| Formula | Symmetry | System | Method | Remark | Work function [eV] |
|---|---|---|---|---|---|
| (10-11)-oriented Sr6Pt2Au surface | No. 162 | film thickness 9.5 Å | r2SCAN+rVV10 | - | 2.70 |
| (100)-oriented Y2Ge5 surface | No. 59 | film thickness 9.7 Å | GGA-PBEsol | - | 3.93 |
| (100)-oriented AgCu9 surface | No. 65 | film thickness 5.5 Å | HSE | doubtful: the k-mesh, or the interpolation on it, may be too coarse | 4.32 |
| (100)-oriented Np2Rh2In surface | No. 127 | film thickness 11.2 Å | GGA-PBEsol | - | 3.35 |
| (100)-oriented CaIn3Bi2 surface | No. 15 | film thickness 10.6 Å | HSE | - | 4.12 |
| (10-10)-oriented Y3NiIn2Ga3 surface | No. 189 | film thickness 12.3 Å | r²SCAN | - | 3.55 |
| (100)-oriented HfTiNiSi2 surface | No. 119 | film thickness 7.6 Å | r²SCAN | - | 4.06 |
| (110)-oriented IrIn3 surface | No. 62 | film thickness 8.3 Å | HSE | - | 4.08 |
| Fe2CoPdNi2 | C2/m | (100) surface, 11.3 Å film | GGA-PBEsol | - | 4.40 |
| (100)-oriented SrZn3 surface | No. 12 | film thickness 10.6 Å | HSE | - | 2.84 |
| YZrZn2 | - | (110)-cut slab, film thickness ~7 Å, plane indexed on the ordered lattice, La replacing the outermost Y atoms | HSEsol | - | 3.19 |
| (10-11)-oriented Mg2Rh3Ge2 surface | No. 166 | film thickness 10.9 Å | r²SCAN | - | 4.18 |
| (10-10)-oriented Hf6GaP2 surface | No. 189 | film thickness 12.3 Å | HISS | - | 3.71 |
| (100)-oriented RhPt5 surface | No. 65 | film thickness 5.8 Å | HSE12 | - | 5.68 |
| ScTe | P4/nmm | (110) surface, 14.1 Å film | GGA-PBEsol | - | 3.46 |
| (100)-oriented Sc6Zr2O surface | No. 12 | film thickness 5.8 Å | HSE | - | 3.32 |